First-principles data

antipolar Pbca phase of ZrO2 with Y substituted on 6.25% of the cation sites and 1.56% of the O sites vacant for charge compensation, in-plane lattice fixed to the polar phase's (111) plane at +3% biaxial strain, most stable orientation of this phase, one Zr30Y2O63 special quasirandom structure by LDA (remark: not checked against measurements) -> shortest edge length of the pseudo-cubic unit cell 5.077 Å, intermediate pseudocubic lattice constant 5.114 Å, pseudocubic long-axis length 5.265 Å
ZrO2 in the antipolar Pbca structure with a cation-site Ti doping level of 6.25%, in-plane lattice fixed to the polar phase's (111) plane at +2% biaxial strain, most stable orientation of this phase, one Zr30Ti2O64 special quasirandom structure by PBEsol (remark: not checked against measurements) -> shortest edge length of the pseudo-cubic unit cell 5.053 Å, intermediate pseudocubic lattice constant 5.095 Å, pseudocubic long-axis length 5.281 Å
monoclinic (P21/c) ZrO2 with Ge on 12.5% of the cation sites, with the dopants filling adjacent cation planes in turn, normal to the polar phase's a axis, stress-free, Zr28Ge4O64 cell by r²SCAN (remark: not checked against measurements) -> shortest edge length of the pseudo-cubic unit cell 5.118 Å, intermediate pseudocubic lattice constant 5.138 Å, pseudocubic long-axis length 5.341 Å
monoclinic (P21/c) HfO2 with B on 6.25% of the cation sites and compensating vacancies on 1.56% of the O sites, stress-free, one quasi-random Hf30B2O63 cell by PBEsol (remark: not checked against measurements) -> shortest edge length of the pseudo-cubic unit cell 5.100 Å, intermediate pseudocubic lattice constant 5.136 Å, pseudocubic long-axis length 5.300 Å